Simulation summary

We ran transition-state theory on ωB97M-V//r2SCAN+rVV10 on the reaction O-H* + HfCpCl3 → O-Hf(C5H5)Cl2* + HCl (HfCpCl3 = trichloro(cyclopentadienyl)hafnium) on monoclinic ZrO₂(1̄11), hydroxylated (4.5 bridging OH per nm²) (1.33 nm² cell, gas at 10 Pa) (remark: r2SCAN+rVV10 missed its lab check on sticking probabilities; a higher saddle may lie on the way; an unconfirmed saddle; an upper limit; includes a rearrangement of the surface; with estimated vibrations) and found that its lg(r_net / s⁻¹) per site, competing pathways excluded, T = 150 °C is -7.4, its lg(r_net / s⁻¹) per site, competing pathways excluded, T = 250 °C is -3.7, its lg(r_net / s⁻¹) per site, competing pathways excluded, T = 350 °C is -1.1 and its lg(r_net / s⁻¹) per site, competing pathways excluded, T = 450 °C is 0.8.

We ran PBEsol on HSE06 geometries on the model's 2 O atoms bonded to one Ga and one Hf in the amorphous HfO2 in a stack of HfO₂/GaN(0001) (remark: atoms' shifts narrowly missed their lab check; one small model of the interface) and found that its mean initial-state O 1s binding energy shift relative to the average in the amorphous HfO₂ interior is -0.57 eV, its lowest initial-state contribution to the oxygen 1s chemical shift from the mean peak position inside the amorphous HfO₂ is -0.64 eV and its maximum initial-state O 1s binding energy minus the corresponding average inside the amorphous HfO₂ is -0.49 eV.

We ran r2SCAN+rVV10 on an adatom of Au on free-standing monolayer 1T-SnSe2 (remark: not checked against measurements) and found that its formation enthalpy of the neutral defect with respect to fcc Au is 1.23 eV.

When the F-43m InAs host with tellurium incorporated at 1.56% of the arsenic lattice positions (2.8×10²⁰ cm⁻³) (periodic array of neutral dopants, at the undoped r2SCAN+rVV10 lattice) is calculated with r²SCAN (remark: not checked against measurements), the SOC-induced change in EF − E_CBM (undoped host, rigid-band approximation, same electron concentration) is -0.001 eV.

When hexagonal yttrium nickel aluminum germanide (Y₃NiAl₃Ge₂) [P6̄2m, No. 189] (r2SCAN structure) is calculated with r2SCAN + Boltzmann transport with a constant relaxation time (remark: this method missed its lab check on Hall coefficients for a constant mean free path; a component's sign depends on the scattering that is assumed), the ordinary low-field Hall coefficient RH for B ∥ a at 295 K (negative for electrons) is 0.389 ×10⁻¹⁰ m³/C, the low-field ordinary Hall coefficient RH at 295 K for B ∥ c is -2.19 ×10⁻¹⁰ m³/C and the direction-averaged ordinary low-field Hall coefficient RH at 295 K (negative for electrons) is -0.472 ×10⁻¹⁰ m³/C.

When an H atom (of a hydroxyl; nearest O at 0.981 and 2.07 Å; its O has Ga at 1.88 Å (which has 4 O), Zn at 1.97 Å (4 O), Zn at 2.39 Å (5 O)) at interstitial H (charge +1; as a hydroxyl; nearest metals Ga at 2.3 Å, Zn at 2.4 Å, Zn at 2.7 Å, Zn at 2.7 Å and Ga at 3.2 Å) in amorphous indium gallium zinc oxide with an atomic ratio of In:Ga:Zn = 1:3:2 is calculated with r²SCAN (remark: such values missed their lab check, which had only other elements; a learned potential made the glass), the electric quadrupole coupling constant C_Q of the ²H nucleus is 0.247 MHz and the ηQ is 0.08.

We ran RPBE//rev-vdW-DF2 on the reaction 2 Rh(s) + SiH4(g) → Rh2Si(s) + 2 H2(g) (remark: not checked against measurements) and found that its ΔE_elec of reaction is -2.12 eV, its reaction free energy at 200 °C with each gas at 1 bar is -2.65 eV, its reaction free energy at 300 °C with each gas at 1 bar is -2.75 eV and its reaction free energy at 400 °C with each gas at 1 bar is -2.85 eV.

We ran r2SCAN + SOC on Pt2Al3 [P-3m1] (r2SCAN structure) and found that its resistivity–mean free path product for transport along a, constant-λ approximation is 14.6 ×10⁻¹⁶ Ω m², its resistivity–mean free path product for transport along c, constant-λ approximation is 31.5 ×10⁻¹⁶ Ω m² and its ρ0λ from the directionally averaged conductivity in the constant-mean-free-path approximation is 17.8 ×10⁻¹⁶ Ω m².

We ran LAK on r2SCAN geometries on an O atom (neighbours Zn at 1.97 Å (which has 4 O), In at 2.04 Å (5 O), In at 2.05 Å (3 O); 5.2 Å from the defect) at an O vacancy holding one H (charge 0; as H on metal; the missing O was bonded to 2 Ga and 2 Zn; nearest metals Ga at 1.7 Å, Zn at 2.5 Å, Ga at 2.9 Å, In at 3.3 Å and Zn at 3.5 Å) in amorphous InGaZnO4 of low density (5.24 g/cm³) (remark: a learned potential made the glass; this form is never the stable one in HSE06) and found that its spin-up minus spin-down s-electron count in the atomic PAW sphere is 0.008 electrons and its p component of the local spin magnetization in the PAW sphere is 0.071 electrons.

When an Al atom (bonded to O and 2 C, and to O of the surface) of intact adsorbed AlMe2(OiPr) on amorphous HfO₂ surface with OH at an areal density of 6.7 nm⁻² (coverage 0.84 per nm²) is calculated with r2SCAN ΔSCF on r2SCAN+rVV10 geometries (remark: its lab check passed, but had no case like this; one small patch, and a learned potential made the glass; its calibration, in a metal, may not carry over), the binding energy Eb of the aluminum 2p3/2 level with respect to the vacuum level of the surface without adsorbates (calibrated to one measured line) is 77.43 eV.

We ran PBEsol ΔSCF on r2SCAN+rVV10 geometries on a surface O atom (bonded to 4 Zn; 2.0 Å below the surface's top heavy atom; one of 6 alike) of fluorinated wurtzite ZnO(0001), with 5.6 bridging F per nm² (remark: its lab check passed, but had no case like this; the slab has an unscreened polarization field) and found that its vacuum-referenced O 1s core-level binding energy calibrated against one experimental peak is 535.97 eV.

We ran PBEsol ΔSCF on r2SCAN geometries on a scandium dopant on a gallium site in beta-gallium oxide (charge 0, on the Ga site with 6 O at 1.94 to 2.07 Å, atom: Ga with 6 O at 1.95 to 2.07 Å, 4.6 Å from the defect) (remark: such values missed their lab check, which had only other elements) and found that its gallium 2p core-electron binding energy minus its value at the same site in the defect-free lattice is 0.03 eV and its ΔEB(Ga 2p) relative to the perfect-crystal Ga site average is -0.03 eV.